Formula, Space group, Method, Result
LaNi₂Ru₃, P6/mmm, DFT-PBEsol, magnetization M 0.00 Bohr magnetons per atom
LaScSe₃, Cmcm, DFT (r2SCAN), computed minimum vertical gap between the valence and conduction bands 1.07 eV